First-principles data

parallel-stacked bilayer GaSe halfway between the AbbA BccB and AbbA CaaC stackings, biaxial strain ε = +2%, site order: bottom to top, uppercase = anion by HSE06-D3(BJ) on r2SCAN+rVV10 geometries (remark: not checked against measurements; sensitive to the layer spacing, which this method didn't relax) → energy relative to AbbA BccB stacking 22.92 meV per unit cell
bilayer of GaSe-type GaInSe2 (Se-Ga-In-Se from the bottom) with its upper layer shifted 5/6 of the cell's long diagonal from AbbA AbbA stacking, sites lettered from the bottom, anions in capitals, AbbA BccB is at 1/3 by r2SCAN+rVV10 (remark: not checked against measurements) → energy relative to AbbA BccB stacking 48.66 meV per unit cell, interlayer spacing between the facing atomic planes 3.610 Å, electrostatic potential step (vacuum above minus below) -469.4 mV
parallel bilayer of GaSe-type AlSe on GaSe in AbbA CaaC stacking, site letters run upward, cations lowercase and anions uppercase, layers constrained to equal in-plane lattice constants by rev-vdW-DF2 (remark: not checked against measurements; sensitive to the choice of valence shells) → energy relative to AbbA BccB stacking -0.56 meV per unit cell, interlayer spacing between the facing atomic planes 3.242 Å
bilayer of GaSe-type Ga2SSe (S-Ga-Ga-Se from the bottom) on GaSe in AbbA AbbA stacking, site letters run upward, cations lowercase and anions uppercase, layers constrained to equal in-plane lattice constants by DFT-LDA (remark: not checked against measurements) → energy relative to AbbA BccB stacking 58.91 meV per unit cell, interlayer spacing between the facing atomic planes 3.778 Å, electrostatic potential step (vacuum above minus below) 238.7 mV